Formula; Space group; Functional; E_form [eV per atom]
Sr9Sn3N2; P-3m1; r2SCAN; -0.79
Sr2MnSi2O7; P-421m; r2SCAN; -3.05